Computed values

Q: What does r2SCAN+rVV10 give for one Xe atom in a-Si₄O₅N₂ (guest in the ring of 6 Si, 3 N and 3 O forming one cell's bottleneck, centered 1.94 Å from the nearest atom of the guest-free glass, with a closest Xe–Si contact of 2.79 Å) (remark: not checked against measurements; a learned potential made the glass)?
A: The activation energy for permeation, from the gas phase to the top of the easiest path through the glass is 4.02 eV, the bottleneck energy of the easiest diffusion path through the glass, relative to the most stable site is 4.22 eV and the ΔZPE (permeation barrier) is 0.02 eV.

Q: What does HSE06 on r2SCAN geometries give for an In atom (bonded to 6 O; 3.51 Å from the defect) at an O vacancy holding one H (charge -1; as H on metal; the missing O was bonded to 1 In, 1 Ga and 2 Zn; nearest metals Ga at 2.0 Å, In at 2.1 Å, Zn at 2.3 Å, Zn at 2.4 Å and In at 3.6 Å) in amorphous InGaZnO₄ (remark: such values missed their lab check, which had only other elements; a learned potential made the glass; it may ionize in a larger cell; metals trap two of the electrons, and in HSE06 such forms are almost never as stable as charge +1)?
A: The ¹¹⁵In quadrupolar coupling constant C_Q is -148 MHz.

Q: What does RPBE give for bare NiSi(010), in the setting Pnma, whose b is the shortest axis (remark: the thin slab distorts; the surface is metastable, as it has a lower form)?
A: The work function is 4.65 eV.

Task: estimate the HSE06 on r2SCAN+rVV10 geometries result for polar orthorhombic (Pca21) ZrO2 with Si on 6.25% of the cation sites (clamped to the polar phase's (001) plane at +1% biaxial strain, in its own lowest orientation, one quasi-random Zr30Si2O64 cell) (remark: not checked against measurements; the best-oriented polar phase is strongly distorted).
Answer: computed E_g (counting any defect levels) 5.44 eV

Q: What does DD-PBE0 on HSE06 geometries give for a vacancy of O next to a vacancy of O in wurtzite ZnO (space group P63mc) (charge +1, spin 1/2, about C1 symmetry, nucleus: Zn with 3 O at 1.93 to 1.94 Å, 3.35 Å from the atom with the most spin) (remark: this charge is never the stable one; the isotropic part lacks core polarization)?
A: The a_iso(⁶⁷Zn) is 70.4 MHz and the b(⁶⁷Zn) (hyperfine convention A∥ = a + 2b) is 5.38 MHz.

Task: estimate the DFT-r2SCAN result for NiAl (CsCl prototype), Σ5 (310)[001] symmetric tilt grain boundary, interstitial B (Γ = 1/0.78 atoms/nm²) (remark: not checked against measurements).
Answer: minimum segregation energy over all sites, referenced to an interstitial site in bulk NiAl (negative = attractive) -3.61 eV

Q: What does r2SCAN+rVV10 give for one Ru atom on free-standing 1L 1H-MoS₂ with a 21.8°-misoriented 5-7 tilt boundary with S-S bonds (as adsorbed, periodic sheet model with 120 atoms) (remark: the cell has a second, opposite boundary; the spin state depends on the k-mesh)?
A: The highest occupied level relative to vacuum on the atom side is -5.48 eV and the E_LUMO vs. vacuum level on the side with the atom is -5.42 eV.

Q: What does PBEsol on r2SCAN geometries give for Co dissolved interstitially in amorphous silicon nitride SiN:H with 20% H (average of the lowest-energy sites of the cells) (remark: not checked against measurements; the glass is a bond-switching model)?
A: The ε(+/0) − E_v is 1.36 eV.

Task: estimate the DFT-PBEsol result for the F–vacancy pair moving on the O sublattice in θ-Al₂O₃ (space group C2/m, No. 12) (path: the lowest for long-range travel along one line, charge +3) (remark: the pair may not be bound; a rival form or path lies close; not checked against measurements).
Answer: lowest principal value of the elastic dipole difference, saddle point minus orientation-averaged ground state (positive = expansive) -8.0 eV, second-largest eigenvalue of the migration dipole tensor P_sad − ⟨P_gs⟩, ground state averaged over its orientations, positive sign for dilation 5.9 eV and maximum eigenvalue of the elastic dipole difference P_saddle − ⟨P_gs⟩, with ⟨ ⟩ the average over orientations (positive = expansive) 11.1 eV

Q: What does transition-state theory on ωB97M-V//r2SCAN+rVV10 give for tricarbonyl(trimethylenemethane)ruthenium adsorbed on a full inhibitor layer of (dimethylamino)trimethylsilane (bound by SiMe3(NMe2) + H* → SiC3H9* + C2H7N; 2.0 per nm²) on β-Si₃N₄(0001) slab carrying 6.0 OH and 6.0 NH surface groups per nm² (cell footprint 1.50 nm², gas pressure set to 10 Pa) (remark: not checked against measurements; the slab has a lower form; with estimated vibrations)?
A: The log10(θ) at adsorption-desorption equilibrium for the intact molecule, 250 °C, reactions ignored is -9.8.

Task: estimate the r2SCAN-D4//rev-vdW-DF2 result for gaseous In2Br6 in the saturated vapor over solid InBr3 (structure: layered, space group: C2/m, formula units per primitive cell: 2) (remark: the same calculation in rev-vdW-DF2 missed its lab check on differences between like compounds; melting and decomposition are ignored; the volume may be wrong, to judge by measurements).
Answer: gas-phase mole fraction at the 1 Torr saturation temperature 0.73

Task: estimate the r2SCAN + Landauer transport result for the θ-CuAl₂ asymmetric 31° (5̄ 3̄ 4)/(3̄ 2 1) GB with interstitial C (site 31 of 95, sorted from most to least stable with an ML potential, 0.91 solute atoms nm⁻²) (remark: this method missed its lab check on pure metals' clean boundaries).
Answer: excess specific resistance relative to the clean boundary 0.138 fΩ m², AR 1.14 fΩ m², average reflection probability R for electrons incident from the (5̄ 3̄ 4) grain 52.6 %, average reflection probability R for electrons incident from the (3̄ 2 1) grain 51.1 % and area-normalized Landauer conductance 0.4560 ×10¹⁵ S/m²

Q: What does DFT (LDA) give for wurtzite Al₀.₆₇Sc₀.₃₃N alloyed with B at 8.33% of the cation sites (film orientation (0001), +3% biaxial strain, single quasi-random Al₂₈Sc₁₆B₄N₄₈ supercell, mono-domain) (remark: not checked against measurements)?
A: The elastic modulus C11 is 282 GPa, the elastic modulus C12 is 144 GPa, the elastic modulus C13 is 136 GPa, the elastic modulus C33 is 117 GPa and the elastic modulus C44 is 122 GPa.

Task: estimate the DFT-r2SCAN result for a Zn atom (neighbours O at 1.88, 1.94, 1.96 and 2.02 Å; nearest metal Ga at 2.90 Å) in amorphous phase of In-Ga-Zn-O with 3:1:1 cation stoichiometry (undefected host, quenched structure no. 3) (remark: not checked against measurements; a learned potential made the glass).
Answer: initial-state Zn 1s core-level shift (CLS) from the mean Zn binding energy in the defect-free film 0.16 eV

Q: What does DFT-HSE06 give for interstitial C in α-quartz GeO2 (space group P3121) (in the lowest form on its migration path) (remark: a rival form or path lies close; not checked against measurements)?
A: The lowest principal elastic dipole moment at charge 0 (positive sign: defect expands the lattice) is 0.6 eV, the second-largest principal component of the elastic dipole tensor for charge state 0 (positive if the defect expands the lattice) is 4.9 eV and the P_1 in the 0 charge state (elastic dipole principal values ordered P_1 ≥ P_2 ≥ P_3, positive for dilatation of the crystal) is 7.4 eV.

Task: estimate the HSE06-D3(BJ)//r2SCAN+rVV10 result for the reaction Ba* + 2 F* + 2 Sn(acac)2(g) → Ba vacancy + Ba(acac)2(g) + 2 SnF(acac)(g) at a top Ba atom (originally bonded to 7 F) on BaF₂ (111) surface (in-plane supercell area: 1.48 nm2) (remark: r2SCAN+rVV10 missed its lab check on which materials etch).
Answer: overall reaction energy per atom removed 4.84 eV

Task: estimate the HSE06 ΔSCF on r2SCAN geometries result for an O atom (of a hydroxyl; neighbours Ga at 1.88 Å (which has 5 O), Ga at 1.92 Å (5 O); H at 1.012 Å; 1.01 Å from the defect) at interstitial H (charge -1; as a hydroxyl; nearest metals Ga at 2.0 Å, Ga at 2.5 Å, Ga at 2.5 Å, Ga at 3.1 Å and Ga at 3.7 Å) in amorphous Ga2O3 (remark: a learned potential made the glass; metals trap two of the electrons, and in HSE06 such forms are almost never as stable as charge +1; without the cell's charged background, about 0.2 eV higher per unit of positive charge).
Answer: XPS chemical shift ΔE_b of the O 1s level relative to its mean in the defect-free film -0.15 eV

Task: estimate the ωB97M-V//ωB97X-D3(BJ) result for the reaction HfF(OH)₃(g) + e⁻ → Hf(OH)₃⁺(g) + F⁻(g) + e⁻ (remark: not checked against measurements).
Answer: thermochemical threshold at 0 K 9.99 eV

Q: What does r2SCAN+rVV10//rev-vdW-DF2 give for the bond scission of adsorbed SiHF₃ that gives SiF₃* and H* on molybdenum (110) (remark: the same calculation in rev-vdW-DF2 missed its lab check; it probably has a faster way to split; no saddle, as the path falls straight to the products)?
A: The barrier along the proposed path, relative to the adsorbed reactant is 0.01 eV and the maximum energy along the proposed reaction path, relative to the gas-phase reactant is -0.33 eV.

Q: What does DD-PBE0 on HSE06 geometries give for V_Zr in zircon-type ZrSiO₄ (charge -3, spin 1/2, about Cs symmetry, nucleus: Si with 4 O at 1.58 to 1.66 Å, 3.24 Å from the atom with the most spin) (remark: this charge is never the stable one; the state is in doubt)?
A: The integrated spin magnetization in the atom's Voronoi volume is 0.000 electrons.

Task: estimate the DD-r2SCAN result for interstitial Tc in diamond cubic Si (space group Fd-3m) (net spin 1 μB at charge 0 and 2 μB at charge -1) (remark: such barriers missed their lab check, and real ones can be far lower).
Answer: classical activation energy for electron capture at charge 0, from the CC diagram 1.36 eV and nonradiative electron capture barrier in the Marcus approximation, charge state 0 before capture 0.95 eV

Q: What does DFT-r2SCAN give for F at an interstitial site in amorphous In-Ga-Zn oxide (In:Ga:Zn = 1:1:2 at. ratio) (site where it relaxes to a fluoride ion in the -1 charge state, d(F–Ga) = 1.95 Å, d(F–In) = 2.38, 2.39 Å, E_F = E_C, μ_F = ½E(F₂)) (remark: a learned potential made the glass; not checked against measurements; one site in one model)?
A: The formation energy in charge state -1 is -3.15 eV.

Q: What does HSE06 on r2SCAN geometries give for an In atom (bonded to 6 O; 3.90 Å from the defect) at interstitial H (charge -1; as H on metal; nearest metals In at 1.7 Å, In at 2.1 Å, In at 3.1 Å, Ga at 3.2 Å and Ga at 3.4 Å) in amorphous phase of In-Ga-Zn-O with 4:1:1 cation stoichiometry (remark: such values missed their lab check, which had only other elements; a learned potential made the glass; usually not the lowest form at this charge; the sign means little, as η is near 1)?
A: The ¹¹⁵In quadrupolar coupling constant C_Q is 201 MHz.

Task: estimate the ωB97M-V//ωB97X-D3(BJ) result for gas-phase bond cleavage in ReO₂H⁻ yielding ReO₂ + H⁻ (remark: not checked against measurements).
Answer: energy change on dissociation at 0 K 5.16 eV